Computed values

At the PBE level, B2 RhFe(110) [Pm-3m] (d_slab = 10.6 Å) shows a surface formation energy of 1.91 J m⁻². At the PET-MAD-S 1.6 (machine-learned potential) level, the (10-10) surface of wurtzite AlN [P63mc] (10.8 Å film) shows a surface formation energy of 2.38 J m⁻². At the r2SCAN level, monoclinic In5Au3Ag2 [Pm] shows an average distance from Ag to its 10 nearest neighbors of 2.960 Å and an average distance from Au to its 10 nearest neighbors of 2.997 Å. At the PBE level, fcc Li(001) (d_slab = 4.3 Å) shows an electronic density of states near the Fermi level (within about 0.2 eV) of 0.619 states/eV per atom. At the PET-OMat-S (machine-learned potential) level, L11 CuNi(10-10) (d_slab = 5.0 Å) shows a surface formation energy of 2.07 J m⁻². According to PET-OMat-S+D3(BJ) (machine-learned potential), arsenic replacing sulfur (As_S) (site 3 of 3) in trigonal Sn2S3Se [P3m1] (1 of 12 replaced) has an energy of substitution of 1.71 eV. At the HSE06 level, half-Heusler PtTiGe(110) (d_slab = 8.4 Å) (remark: doubtful: the step to a band edge, which was taken from another method's bands, may not hold here) shows an ionization energy of 4.44 eV. According to PBE+D3(BJ), B32 ZnLi(111) (d_slab = 7.1 Å) (remark: doubtful: the k-mesh, or the interpolation on it, may be too coarse) has an electronic density of states near the Fermi level (within about 0.2 eV) of 0.328 states/eV per atom. According to PBEsol, TiSiC2 [P63mc] has a second-order elastic constant C13 of 130.2 GPa, a second-order elastic constant C33 of 243.4 GPa and a second-order elastic constant C44 of 54.56 GPa. According to r2SCAN, the (100) surface of CoAl6 [C2/m] (4.3 Å film) (remark: doubtful: it includes the strain energy of another functional's geometry) has a surface formation energy of 1.33 J m⁻². According to PET-OMat-S+D3(BJ) (machine-learned potential), a neutral vacant tellurium site (Va_Te) in rhombohedral Sb2Se2Te [R3m] (35-atom supercell at +2% equibiaxial strain parallel to (0001), pure elements as reservoirs) has a defect formation energy of 1.67 eV. Measurements on undoped SiO2 (quartz, P3121) find a band gap of 9.0 eV (approximate). According to PBEsol, nitrogen replacing oxygen (N_O) in α-quartz SiO2 [P3_221] (1 of 18 replaced) has a calculated maximum gap around the Fermi energy of 4.089 eV and a calculated HOMO-LUMO gap of 0.743 eV. According to LDA, neutral antisite indium on the arsenic sublattice (In_As) in tetragonal In4Sb2AsP [P-42m] (32-atom simulation cell, with respect to the elemental phases) (remark: doubtful: it includes the strain energy of another functional's geometry) has a defect formation energy of 1.14 eV. According to MACE-MPA-0 (machine-learned potential), hexagonal LiIO3(10-10) [P6_3] (d_slab = 9.4 Å) has a surface formation energy of 0.35 J m⁻². According to PBEsol, a neutral Sn vacancy in Hf2CSn MAX phase [P63/mmc] (32-atom cell, from the pure elements) (remark: doubtful) has a defect formation energy of 2.57 eV. According to HSE06@PBE, Ga3P2As [Cmc21] has a calculated direct gap E_g,dir of 1.857 eV. At the PBEsol level, the (100) surface of Cd3SSeTe [Imm2] (8.9 Å film) shows a conduction band minimum below the vacuum level of 4.37 eV. At the HSE06@PBE level, an ultrathin sheet of hexagonal Ga2TeSe [P6_3mc] (3-layer stack) (remark: doubtful) shows a conduction band minimum below the vacuum level of 4.50 eV. At the MS2 level, TaCrAlC [P-3m1] (remark: doubtful: the average over energy may be far from the value at the Fermi level itself, and can even change the other way) shows an electronic density of states near the Fermi level (within about 0.4 eV) of 0.465 states/eV per atom. At the MACE-MPA-0 (machine-learned potential) level, monoclinic Sc2GaInO6 [Cm] shows a volume of 13.1 Å3/atom. According to PBE, tellurium replacing iodine (Te_I) in rhombohedral RbCs3Br2I2 [R-3m] (1 of 8 replaced) has a total magnetization of the cell of 1 Bohr magnetons and a largest on-site spin moment of 0.873 Bohr magnetons. According to SevenNet-0 (machine-learned potential), a neutral N vacancy in Ca2NBr [R-3m] (under +2.25% of biaxial strain in the (0001) plane (on the ordered crystal's own axes), 28-atom cell, from the pure elements) has a defect formation energy of 2.92 eV. According to PBE, In3PAs2 [P3m1] (remark: doubtful: it includes the strain energy of another functional's geometry) has a formation energy from the elements of -0.23 eV per atom. When MnB2 (P6/mmm) is measured, the saturation moment per atom is 0.0833 μB (AlB2 type, bulk magnetic measurements). At the PBE level, MnB2 [P6/mmm] (remark: not the ground state) shows a net magnetization of 0.61 μB/atom.